Relaxed structures from a DFT study of Si on Al's site at the As core of the 30° Shockley partial in AlAs (F-43m)

They can include metastable forms and reference structures, such as a clean host or a free molecule. Learned potentials proposed many of the starting structures, and made any amorphous part.

The defect in the dipole's cell (Al287As288Si, charge -2, net moment 1 μB), relaxed in r2SCAN:
576
Lattice="21.4726 -19.6914 0.9582 20.3661 19.6914 -0.876 0 0 16.0645" pbc="T T T"
As 12.515 9.413 -0.376
Al 14.85 10.226 -0.253
Al 28.778 10.252 -0.313
As 17.217 6.138 -0.207
As 24.191 6.138 -0.175
Al 19.54 6.953 -0.173
Al 26.502 6.958 -0.23
As 19.522 9.413 -0.184
As 26.473 9.415 -0.232
Al 21.843 10.235 -0.179
As 14.878 12.691 -0.226
Al 24.174 13.524 -0.173
Al 24.258 3.68 -0.121
As 21.855 12.694 -0.139
Al 17.212 13.509 -0.148
As 17.274 15.968 -0.056
As 24.228 15.98 -0.08
Al 15.138 0.401 0.01
Al 19.608 16.805 -0.029
As 12.859 -0.429 0.059
Al 26.906 -2.864 0.221
Al 12.963 -2.867 0.27
As 29.343 -6.956 0.383
As 31.691 -3.6 0.37
Al 10.715 -6.2 0.462
Al 31.671 -6.086 0.474
As 10.656 -3.745 0.48
As 8.405 -6.998 0.591
Al 6.173 -2.84 0.714
Al 34.046 -2.821 0.83
As 6.249 -0.394 0.936
Al 3.979 0.429 0.961
As 41.24 -0.423 1.09
Al 38.954 0.413 1.143
As 34.206 -0.376 1.231
As 4.245 2.884 1.22
Al 6.624 3.644 1.308
As 6.663 6.122 1.392
Al 34.543 3.75 1.48
As 34.587 6.198 1.515
As 32.235 3.022 1.636
Al 9.006 6.92 1.551
Al 11.347 10.26 1.608
As 11.407 2.769 1.674
As 13.697 6.115 1.707
Al 29.957 7.015 1.658
As 29.941 9.459 1.677
Al 13.731 3.641 1.781
Al 27.723 3.686 1.828
As 20.714 6.139 1.841
As 27.665 6.148 1.771
Al 16.028 6.941 1.787
Al 23.03 6.958 1.832
As 16.022 9.407 1.766
As 23.006 9.418 1.825
Al 18.351 10.227 1.821
Al 25.322 10.241 1.786
As 25.324 12.702 1.822
As 30.078 -0.431 1.918
As 18.462 2.864 1.884
As 25.421 2.86 1.892
Al 20.776 3.679 1.898
As 18.372 12.689 1.859
Al 20.698 13.515 1.877
Al 23.078 16.818 1.941
As 9.475 -0.668 2.002
As 16.302 -0.413 2.044
As 23.257 -0.422 2.034
Al 18.6 0.408 2.024
Al 25.561 0.403 2.002
As 20.753 15.974 1.966
Al 11.665 0.319 2.063
As 18.751 -16.815 2.215
Al 21.07 -15.986 2.181
Al 21.141 -6.148 2.247
As 21.08 -3.692 2.173
Al 16.43 -2.866 2.182
Al 23.396 -2.877 2.179
As 21.142 -13.524 2.253
Al 16.529 -12.689 2.309
Al 23.47 -12.707 2.266
As 16.535 -10.234 2.329
As 23.493 -10.245 2.286
Al 18.848 -9.42 2.285
Al 25.824 -9.439 2.333
As 18.826 -6.964 2.261
As 25.814 -6.975 2.297
Al 14.185 -6.156 2.326
As 14.134 -3.703 2.26
As 28.097 -3.692 2.27
Al 30.42 -2.833 2.306
Al 32.208 0.67 2.304
Al 11.896 -9.441 2.442
As 11.883 -6.994 2.448
Al 28.142 -6.152 2.367
As 30.498 -10.285 2.468
As 32.84 -6.949 2.514
Si 9.563 -2.912 2.463
Al 7.28 -6.194 2.624
Al 35.184 -6.161 2.73
As 7.326 -3.726 2.692
As 35.239 -3.699 2.819
Al 37.595 -2.887 2.918
As 2.836 -0.411 2.968
Al 7.509 0.343 2.981
Al 0.548 0.419 3.035
As 37.804 -0.432 3.13
Al 35.507 0.371 3.225
As 7.812 2.801 3.325
As 35.661 2.854 3.448
Al 33.431 7.008 3.538
Al 10.18 3.576 3.617
As 10.179 6.07 3.59
As 12.515 9.413 3.639
Al 31.142 3.829 3.676
As 31.103 6.263 3.664
Al 12.507 6.93 3.691
Al 28.782 10.247 3.705
As 14.952 2.856 3.822
As 28.888 2.861 3.824
As 17.216 6.136 3.809
As 24.193 6.138 3.839
Al 19.54 6.952 3.843
Al 26.503 6.963 3.783
As 19.522 9.412 3.83
As 26.473 9.419 3.784
Al 14.848 10.231 3.763
Al 21.843 10.234 3.838
As 14.873 12.699 3.791
Al 24.176 13.52 3.849
As 21.948 2.859 3.916
Al 17.273 3.676 3.874
Al 24.254 3.68 3.892
As 21.856 12.693 3.875
Al 17.208 13.512 3.87
As 24.234 15.977 3.916
As 19.785 -0.416 4.037
As 26.69 -0.422 4.042
Al 15.128 0.403 4.042
Al 22.084 0.402 4.026
Al 28.992 0.382 3.962
As 17.266 15.972 3.967
Al 19.602 16.807 3.988
As 12.838 -0.428 4.109
As 22.22 -16.809 4.18
Al 17.597 -15.995 4.237
Al 24.56 -15.988 4.191
As 17.598 -3.692 4.194
As 24.577 -3.7 4.21
Al 19.904 -2.871 4.168
Al 26.897 -2.871 4.245
As 17.669 -13.529 4.303
As 24.63 -13.524 4.274
Al 19.986 -12.707 4.269
Al 26.973 -12.726 4.345
As 20.004 -10.245 4.291
Al 15.374 -9.421 4.344
Al 22.326 -9.429 4.291
As 15.351 -6.969 4.326
As 22.309 -6.969 4.264
Al 24.634 -6.159 4.291
Al 17.659 -6.146 4.266
Al 12.969 -2.87 4.255
As 27 -10.254 4.354
As 13.065 -10.239 4.431
As 29.346 -6.953 4.399
As 10.66 -3.722 4.429
As 31.704 -3.592 4.382
Al 29.335 -9.434 4.454
Al 10.709 -6.193 4.457
Al 31.675 -6.083 4.488
As 8.403 -6.998 4.624
Al 6.188 -2.864 4.776
Al 34.081 -2.853 4.832
Al 32.274 0.67 4.892
As 6.294 -0.418 4.962
Al 4.012 0.422 4.984
As 41.216 -0.419 5.108
Al 38.92 0.412 5.174
As 4.252 2.879 5.236
As 34.408 -0.444 5.266
Al 6.623 3.653 5.32
As 6.663 6.128 5.401
Al 34.565 3.756 5.477
As 34.594 6.203 5.524
Al 9.008 6.919 5.57
Al 11.347 10.26 5.624
As 11.416 2.804 5.688
As 32.276 3.001 5.656
As 13.702 6.125 5.724
Al 29.951 7.023 5.69
As 29.939 9.464 5.703
Al 13.742 3.655 5.801
Al 27.714 3.69 5.817
As 27.66 6.15 5.784
Al 16.032 6.946 5.803
Al 23.028 6.951 5.848
As 16.024 9.41 5.78
As 22.998 9.408 5.842
Al 18.353 10.228 5.836
Al 25.313 10.226 5.806
As 25.305 12.678 5.845
As 18.465 2.862 5.899
As 25.413 2.861 5.904
Al 20.778 3.677 5.915
As 20.712 6.135 5.857
As 18.374 12.688 5.872
Al 20.699 13.515 5.892
As 16.332 -0.419 6.046
As 30.271 -0.365 5.962
Al 18.621 0.407 6.031
Al 25.529 0.402 6.029
As 20.76 15.973 5.973
Al 23.087 16.815 5.954
As 23.235 -0.425 6.054
Al 11.643 0.371 6.107
As 18.742 -16.815 6.232
Al 21.066 -15.988 6.198
As 21.075 -3.693 6.19
Al 16.42 -2.873 6.189
Al 23.39 -2.879 6.196
As 21.141 -13.525 6.27
Al 16.534 -12.685 6.323
Al 23.469 -12.706 6.283
As 16.534 -10.231 6.345
As 23.494 -10.243 6.303
Al 18.847 -9.418 6.301
As 18.823 -6.962 6.278
As 25.822 -6.968 6.315
Al 14.184 -6.16 6.335
Al 21.138 -6.149 6.264
As 14.12 -3.71 6.262
As 28.122 -3.671 6.283
Al 30.449 -2.796 6.319
Al 11.896 -9.444 6.447
Al 25.827 -9.435 6.352
As 11.884 -7.001 6.441
Al 28.152 -6.138 6.382
As 30.498 -10.286 6.485
As 32.838 -6.949 6.53
Al 9.544 -2.944 6.553
Al 7.248 -6.194 6.66
Al 35.18 -6.16 6.755
As 7.252 -3.758 6.751
As 35.226 -3.698 6.859
Al 37.579 -2.879 6.942
As 9.59 -0.579 6.896
As 2.843 -0.413 6.974
Al 0.558 0.418 7.035
Al 7.423 0.398 7.029
As 37.754 -0.419 7.176
Al 35.457 0.437 7.306
As 7.788 2.839 7.347
As 35.658 2.896 7.476
Al 10.177 3.574 7.642
As 10.178 6.07 7.61
Al 33.429 6.999 7.55
Al 31.118 3.762 7.668
As 31.112 6.211 7.67
Al 12.505 6.933 7.709
As 12.514 9.414 7.655
Al 28.775 10.254 7.726
As 14.965 2.855 7.837
As 28.851 2.884 7.831
As 17.219 6.14 7.825
Al 26.501 6.954 7.803
As 19.519 9.412 7.847
As 26.471 9.409 7.802
Al 14.85 10.226 7.778
As 14.878 12.691 7.805
Al 29.023 0.434 7.914
As 21.951 2.857 7.934
Al 17.278 3.68 7.889
Al 24.259 3.678 7.911
As 24.191 6.135 7.856
Al 19.541 6.953 7.859
Al 21.84 10.232 7.855
As 21.847 12.69 7.893
Al 17.211 13.509 7.882
Al 24.164 13.519 7.868
As 24.202 15.974 7.948
As 26.723 -0.413 8.03
Al 15.187 0.4 8.05
As 17.274 15.968 7.972
Al 19.608 16.805 7.997
As 12.929 -0.44 8.087
As 19.781 -0.417 8.06
Al 22.079 0.4 8.051
As 22.223 -16.81 8.194
Al 24.564 -15.991 8.21
As 17.589 -3.692 8.208
As 24.581 -3.694 8.224
Al 19.897 -2.872 8.183
Al 17.603 -15.985 8.259
As 17.669 -13.521 8.321
As 24.631 -13.526 8.289
Al 19.987 -12.703 8.286
As 20.004 -10.241 8.307
Al 22.326 -9.426 8.307
As 15.344 -6.97 8.342
As 22.31 -6.965 8.28
Al 24.636 -6.154 8.306
Al 17.652 -6.147 8.283
Al 12.977 -2.893 8.284
Al 26.905 -2.864 8.254
Al 26.976 -12.736 8.365
As 27 -10.261 8.371
As 13.058 -10.245 8.445
Al 15.368 -9.423 8.361
As 29.343 -6.956 8.416
As 31.691 -3.599 8.403
Al 29.334 -9.437 8.47
Al 10.742 -6.25 8.488
Al 31.671 -6.086 8.506
As 10.738 -3.843 8.477
As 8.408 -7.001 8.641
Al 6.147 -2.855 8.791
Al 34.047 -2.821 8.861
As 6.233 -0.404 9.015
Al 3.972 0.421 9.021
As 41.238 -0.423 9.109
Al 38.953 0.413 9.168
As 34.206 -0.376 9.262
As 4.241 2.879 9.26
Al 6.619 3.642 9.361
As 6.662 6.121 9.429
Al 34.542 3.754 9.513
As 34.583 6.204 9.549
Al 9.007 6.919 9.589
Al 11.347 10.26 9.641
As 11.433 2.797 9.703
As 32.234 3.022 9.669
As 13.706 6.129 9.739
Al 29.955 7.013 9.691
As 29.941 9.454 9.711
Al 13.748 3.66 9.812
As 27.663 6.144 9.804
Al 16.034 6.948 9.82
As 16.024 9.412 9.798
Al 25.312 10.229 9.819
As 18.466 2.864 9.916
As 25.42 2.859 9.925
Al 20.778 3.679 9.93
Al 27.722 3.684 9.861
As 20.713 6.136 9.873
Al 23.028 6.953 9.865
As 22.998 9.409 9.858
Al 18.351 10.229 9.854
As 18.367 12.689 9.892
As 25.308 12.68 9.857
Al 20.692 13.513 9.911
As 9.528 -0.613 10.007
As 30.077 -0.431 9.95
Al 25.559 0.402 10.035
As 20.739 15.971 9.998
Al 23.062 16.812 9.977
As 16.34 -0.417 10.079
As 23.255 -0.422 10.068
Al 11.716 0.352 10.066
Al 18.624 0.409 10.058
As 18.75 -16.815 10.246
Al 21.07 -15.986 10.213
As 21.073 -3.69 10.206
Al 16.432 -2.872 10.216
Al 23.391 -2.878 10.211
As 21.142 -13.524 10.285
Al 16.526 -12.685 10.342
Al 23.47 -12.708 10.298
As 23.492 -10.245 10.318
Al 18.844 -9.417 10.317
As 18.82 -6.961 10.294
As 25.813 -6.976 10.33
Al 21.136 -6.147 10.279
As 14.142 -3.708 10.294
As 28.097 -3.692 10.302
Al 30.42 -2.833 10.339
Al 32.208 0.67 10.336
As 16.529 -10.23 10.363
Al 25.824 -9.441 10.367
Al 14.184 -6.158 10.359
Al 28.141 -6.153 10.399
As 30.498 -10.285 10.501
Al 11.902 -9.46 10.478
As 11.897 -7.028 10.486
As 32.841 -6.948 10.546
Al 9.581 -2.966 10.494
Al 7.25 -6.179 10.667
Al 35.185 -6.161 10.762
As 7.264 -3.744 10.752
As 35.241 -3.698 10.851
Al 37.597 -2.887 10.949
As 2.798 -0.417 11.001
Al 7.562 0.326 11.068
Al 0.525 0.421 11.063
As 37.805 -0.431 11.159
Al 35.508 0.372 11.255
As 7.82 2.797 11.368
As 35.659 2.855 11.48
As 10.184 6.068 11.624
Al 33.431 7.011 11.577
Al 10.19 3.571 11.656
Al 31.142 3.829 11.709
As 31.103 6.261 11.697
Al 12.508 6.934 11.723
As 12.515 9.415 11.672
Al 28.78 10.253 11.735
As 17.219 6.138 11.841
Al 26.503 6.962 11.816
As 26.473 9.415 11.816
Al 14.849 10.232 11.796
As 14.872 12.7 11.825
As 14.961 2.858 11.853
As 21.948 2.858 11.95
As 28.887 2.861 11.858
Al 17.277 3.678 11.905
Al 24.254 3.679 11.926
As 24.193 6.137 11.871
Al 19.541 6.952 11.875
As 19.52 9.411 11.863
Al 21.84 10.231 11.87
As 21.848 12.689 11.908
Al 17.207 13.512 11.903
Al 24.165 13.518 11.878
Al 28.991 0.382 11.995
As 17.264 15.972 12.001
As 24.204 15.972 11.959
Al 19.599 16.807 12.024
As 12.881 -0.433 12.114
As 19.787 -0.416 12.08
As 26.689 -0.422 12.076
Al 15.15 0.402 12.06
Al 22.086 0.402 12.063
As 22.214 -16.809 12.213
Al 24.556 -15.987 12.228
As 17.593 -3.69 12.236
As 24.575 -3.7 12.241
Al 19.9 -2.871 12.205
Al 17.596 -15.994 12.269
As 17.668 -13.528 12.334
As 24.628 -13.523 12.306
Al 19.985 -12.706 12.3
As 20.002 -10.243 12.322
Al 22.324 -9.428 12.322
As 22.307 -6.968 12.296
Al 24.633 -6.158 12.323
Al 17.655 -6.144 12.303
Al 12.966 -2.884 12.295
Al 26.896 -2.871 12.277
Al 26.974 -12.731 12.384
As 27 -10.257 12.388
Al 15.371 -9.416 12.382
As 15.347 -6.964 12.366
As 29.346 -6.954 12.431
As 31.705 -3.592 12.414
As 13.063 -10.237 12.479
Al 29.335 -9.435 12.487
Al 10.73 -6.205 12.495
Al 31.675 -6.083 12.52
As 10.711 -3.784 12.511
As 8.41 -6.998 12.648
Al 6.15 -2.858 12.787
Al 34.083 -2.853 12.864
Al 32.276 0.669 12.925
As 6.223 -0.41 13.002
Al 3.968 0.424 13.012
As 41.206 -0.42 13.143
Al 38.913 0.411 13.207
As 34.41 -0.444 13.297
As 4.246 2.879 13.269
Al 6.629 3.632 13.361
As 6.665 6.114 13.439
Al 34.565 3.755 13.51
As 34.594 6.202 13.561
Al 9.008 6.915 13.601
As 11.434 2.8 13.723
As 32.276 3 13.688
Al 29.952 7.024 13.722
As 29.94 9.465 13.732
Al 11.346 10.259 13.657
Al 13.745 3.661 13.829
Al 27.714 3.69 13.85
As 13.707 6.13 13.755
As 27.661 6.151 13.818
Al 16.034 6.949 13.834
As 16.025 9.413 13.813
Al 25.314 10.231 13.834
As 9.448 -0.551 13.858
As 18.463 2.863 13.934
As 25.413 2.861 13.938
Al 20.777 3.677 13.948
As 20.713 6.136 13.89
Al 23.028 6.953 13.88
As 23 9.41 13.874
Al 18.353 10.229 13.869
As 18.373 12.689 13.906
As 25.31 12.683 13.87
Al 20.698 13.515 13.925
As 30.272 -0.365 13.994
As 20.755 15.972 14.014
Al 23.082 16.814 13.992
As 16.32 -0.416 14.088
As 23.235 -0.425 14.091
Al 11.638 0.345 14.089
Al 18.613 0.407 14.071
Al 25.529 0.403 14.063
Al 21.062 -15.987 14.23
As 21.076 -3.693 14.224
Al 16.417 -2.869 14.237
Al 23.391 -2.879 14.229
As 18.739 -16.816 14.264
As 21.139 -13.524 14.302
Al 23.468 -12.705 14.314
As 23.494 -10.241 14.334
Al 18.847 -9.418 14.334
As 18.823 -6.962 14.312
As 25.822 -6.967 14.346
Al 21.138 -6.149 14.297
As 14.116 -3.7 14.319
As 28.122 -3.671 14.314
Al 16.534 -12.684 14.356
As 16.534 -10.23 14.379
Al 25.827 -9.434 14.383
Al 14.181 -6.151 14.378
Al 28.152 -6.138 14.414
Al 30.45 -2.796 14.351
As 30.498 -10.289 14.517
Al 11.895 -9.434 14.499
As 11.881 -6.989 14.504
Al 9.534 -2.848 14.495
As 32.837 -6.949 14.563
Al 7.252 -6.176 14.67
Al 35.18 -6.16 14.788
As 7.264 -3.741 14.756
As 35.226 -3.698 14.893
Al 37.579 -2.88 14.976
As 2.818 -0.414 15.01
Al 7.552 0.341 15.028
Al 0.541 0.42 15.073
As 37.755 -0.42 15.214
Al 35.458 0.435 15.34
As 7.809 2.806 15.384
As 35.658 2.894 15.508
As 10.181 6.068 15.642
Al 33.43 6.999 15.587
Al 10.179 3.571 15.663
Al 31.12 3.762 15.701
As 31.113 6.212 15.703
Al 12.506 6.931 15.739
Al 29.025 0.434 15.946
As 14.955 2.856 15.87
As 28.853 2.885 15.863
Al 17.273 3.678 15.923
As 21.95 2.859 15.967
As 19.774 -0.416 16.098
As 26.725 -0.413 16.063
Al 22.075 0.401 16.086
As 22.218 -16.808 16.226
Al 24.559 -15.986 16.236
As 17.595 -3.691 16.247
Al 19.901 -2.871 16.219
Al 17.603 -15.987 16.291
As 24.629 -13.523 16.321
Al 19.988 -12.704 16.318
As 20.006 -10.242 16.339
Al 22.328 -9.426 16.339
As 22.313 -6.966 16.311
Al 24.637 -6.154 16.338
Al 17.655 -6.146 16.319
As 24.584 -3.694 16.255
As 17.671 -13.523 16.353
Al 26.975 -12.735 16.393
As 27 -10.26 16.402
Al 15.37 -9.422 16.396
As 15.346 -6.968 16.378
As 13.06 -10.243 16.487
Al 29.333 -9.437 16.501
